First-principles data

compound & symmetry & case & functional & remark & result \\
\hline
Nb$_2$O$_6$Ta & - & atomically thin sheet & DFT (PBEsol) & - & DOS within ~0.2 eV of E$_F$ 0.181 states/eV per atom \\
Zr2S3Se & P3m1 & - & DFT-LDA & without LO-TO splitting & highest-frequency Γ mode without LO–TO splitting 344 1/cm \\
ordered W$_{0.75}$Mo$_{0.25}$O$_3$ & Pmm2, #25 & +0.8% isotropic strain within the (001) plane & DFT (PBEsol) & - & lowest optical phonon frequency at Γ (imaginary shown as negative) -256.4 1/cm \\
Al$_2$Ga$_2$InN$_5$ & R3m, #160 & - & DFT (PBEsol) & - & directional harmonic mean hole mass ⟨1/m$_h$*⟩⁻¹ 0.611 mₑ \\
In8TeSSe6 & R3m & -3% biaxial strain in the (0001) plane & PET-OMat-S+D3(BJ) (machine-learned potential) & - & energy relative to the unstrained structure 13.15 meV per atom; half-trace of the in-plane stress tensor (compression negative) -2.483 GPa \\
La2Se2HI & Pmm2 & +2% biaxial strain in the (100) plane & DFT (PBEsol) & - & atomic volume 27.3 A^3/atom \\
SnSiC2 & P3m1 & - & DFT-LDA & - & atomic volume 12.6 A^3/atom \\
Fe6PtAg & P4/mmm & - & EAM (force field) & - & lowest optical phonon frequency at Γ (imaginary shown as negative) 97.37 1/cm \\
BaSrTi2O6 & Fm-3m & +4.5% shear strain between [110] and [001] & PET-OMAD-S (machine-learned potential) & - & energy relative to the unstrained structure 9.121 meV per atom; τ$_{shear}$ 5.330 GPa \\
Sc3InN4 & R-3m & -0.8% biaxial strain in the (0001) plane & DFT (PBE) & - & electron effective mass m* 0.42 mₑ \\
zinc-blende SiGe & F-43m & - & rev-vdW-DF2 & - & atomic volume 22.0 A^3/atom \\
Li6VCr2F18 & P-3m1 & - & DFT (r2SCAN) & - & largest single-site spin moment (m$_{max}$) 2.070 μB \\